First-principles data

- a 6-layer stack of WS2 in AbA BcB CaC BcB CaC BcB stacking, sites lettered from the bottom, anions in capitals: HSE06 on r2SCAN+rVV10 geometries (remark: not checked against measurements) proportion of the conduction-band-edge state localised in layer 5 from the bottom 0.00 %, proportion of the conduction-band-edge state localised in layer 6 from the bottom 0.00 %
- Ge(001)-(2×1):Cl surface (termination intact outside the sites involved), band of the Ge-Si stretch of SiH3 bonded to Ge (one mode per cell) at the reacting site after the step SiH4(g) → SiH3* + H* (at the two atoms of one dimer (bare Ge and bare Ge)), 2.6 nm² cell: r2SCAN+rVV10 (remark: not checked against measurements; the product may have lower forms) infrared intensity per cell for polarization perpendicular to the surface 0.1 km/mol
- Nb_Ta in a-Cu50Ta50, mean over sites: RPBE on r2SCAN geometries (remark: not checked against measurements; a learned potential made the glass; only 2 sites gave a value) substitution energy relative to bulk Nb and bulk Ta -0.03 eV
- amorphous multicomponent oxide with In, Ga and Zn cations in a mole ratio of 1:3:6, O atom (bonded to 5 Zn at 1.87 to 2.22 Å), defect-free, quenched sample 7: r²SCAN (remark: such values missed their lab check; a learned potential made the glass) ¹⁷O QCC (C_Q) 3.52 MHz, quadrupolar asymmetry parameter η_Q 0.58
- Ga7AlAs8 (F-43m), Ge on As's site, an ordered alloy, on the 16e site with 4 Ga neighbours at a mean 2.46 Å, with the pure elements as reservoirs: r2SCAN with HSE06 band edges (remark: not checked against measurements) defect formation enthalpy with the Fermi energy at midgap 1.06 eV, energetically most favorable charge state, Fermi level halfway between VBM and CBM -1 e
- F diffusion along the (11-22)[1-100] symmetric tilt grain boundary in hcp Ru: RPBE (remark: the same calculation in r2SCAN missed its lab check) activation energy for diffusion along [1-100] (including any defect formation energy) 2.45 eV, activation energy for diffusion along [11-2-3] (including any defect formation energy) 1.75 eV, activation energy in the easiest direction minus the bulk value -0.20 eV, activation energy in the easiest direction minus the bulk value, plus the segregation energy -1.12 eV
- amorphous In-Ga-Zn oxide (In:Ga:Zn = 2:1:3), Zn atom (bonded to 4 O; 3.64 Å from the defect) at an O vacancy holding one H (charge -1; as H on metal; the missing O was bonded to 2 In, 1 Ga and 1 Zn; nearest metals In at 1.8 Å, In at 2.2 Å, Ga at 2.4 Å, Zn at 2.8 Å and Zn at 3.4 Å): LAK on r2SCAN geometries (remark: such values missed their lab check; a learned potential made the glass; it may ionize in a larger cell; metals trap two of the electrons, and in HSE06 such forms are almost never as stable as charge +1; includes a lasting rearrangement of the glass) ⁶⁷Zn C_Q 13.8 MHz
- the first intermediate in the aqueous cleavage of the Si-O bond of SiF3-OSi(OH)3 (a cluster model of SiO2) by F⁻, 1 further explicit water, etchant at 1 mol/L, associative path; at this point: adduct: ωB97M-V/SMD//B3LYP-D4 Wiberg bond index of the Si–O bond to the leaving group 0.68, IAO charge on the central Si atom 2.06 e, IAO partial charge of the leaving oxygen atom -1.03 e
- amorphous GaZnO_x (Ga/Zn = 1/2), O atom (neighbours Zn at 1.93 Å (which has 4 O), Zn at 1.94 Å (4 O), Zn at 1.96 Å (4 O), Zn at 2.05 Å (5 O); 2.56 Å from the defect) at an O vacancy (charge 0; the missing O was bonded to 1 Ga and 3 Zn; nearest metals Ga at 1.4 Å, Zn at 1.6 Å, Zn at 2.2 Å, Zn at 2.3 Å and Zn at 3.2 Å), 1 eV broadening, energy scale calibrated to ZnO's measured peak: r2SCAN with half a core hole (remark: not checked against measurements; a learned potential made the glass) O K-edge XANES peak height (absolute cross section, peak 1 of 2) 1.10 Mb, O K-edge absorption cross section at the 2nd of 2 peaks 0.59 Mb
- HfO2 (Pca21), C–Ta complex (C(O)–Ta(Hf)), charge 0, spin 1/2, on the O site with 3 Hf at a mean 2.10 Å, about C1 symmetry, nucleus: C with 1 Ta at 1.96 Å and 2 Hf at 2.23 to 2.24 Å, part of the defect and with the most spin: r2SCAN on HSE06 geometries (remark: this charge is never the stable one; the electron may be partly the host's own; in a test radical the isotropic part was over 25% off the all-electron value) A_iso(¹³C) 84.9 MHz, b(¹³C) (where A∥ = a + 2b) 55.3 MHz
- dissociation of adsorbed SiH4 into adsorbed SiH3 and H on Br-covered, Si-terminated tetragonal WSi2(112) (6.4 Br nm⁻²), 1.24 nm² cell: rev-vdW-DF2 (remark: this method missed its lab check on clean surfaces' barriers; the layer has a lower arrangement that the search missed; the surface itself rearranges) apparent activation barrier, referenced to the gas-phase reactant 0.60 eV
- Ir (Fm-3m), Rh impurity: r²SCAN (remark: this method missed its lab check on differences between solutes) equilibrium vacancy-mechanism diffusion activation energy Q, measured from its lowest-energy site 4.30 eV
- beta-Ga2O3 (C2/m), Pd on Ga's site, on the Ga site with 6 O neighbours at a mean 2.00 Å, net spin 0 μB at charge +1 and 1 μB at charge 0: HISS (remark: the host also self-traps holes; such values missed their lab check) E_em for hole capture at q = 0 (vertical, if radiative) 1.43 eV, E_opt (vertical), hole photoionization to the valence band from charge +1 4.15 eV
- amorphous multicomponent oxide with In, Ga and Zn cations in a mole ratio of 1:4:1, Zn atom (bonded to 4 O at 1.90 to 2.00 Å), defect-free, quenched sample 5: HSE06 on r2SCAN geometries (remark: such values missed their lab check; a learned potential made the glass) ⁶⁷Zn C_Q -13.8 MHz
- aqueous cleavage of the Si-N bond of Si(OSi(OH)3)(OH)2-NHSiH3 (a cluster model of nitride with silica on it) by F⁻ with NH4⁺, 3 further explicit waters, etchant at 1 mol/L, its parts already together, associative path: LC-ωPBE-D3(BJ)/SMD//B3LYP-D4 (remark: this method missed its lab check; the change with temperature is unreliable; ωB97M-V's Si-N barriers are far below those from measured etch rates) decadic logarithm of the Eyring–Polanyi rate per bond in s⁻¹ at 80 °C with the pre-formed etchant complex at 1 mol dm⁻³ 3.8
- amorphous In-Zn oxide (In:Zn = 1:1), O atom (neighbours Zn at 1.98 Å (which has 4 O), In at 2.15 Å (5 O), In at 2.16 Å (5 O), Zn at 2.20 Å (5 O)), defect-free, quenched sample 6, 1 eV broadening, energy scale calibrated to ZnO's measured peak: r2SCAN with half a core hole (remark: not checked against measurements; a learned potential made the glass) O K-edge XANES peak height (absolute cross section, peak 1 of 3) 0.66 Mb, O K-edge absorption cross section at the 2nd of 3 peaks 1.15 Mb, σ_abs at the 3rd of 3 O K-edge peaks 0.37 Mb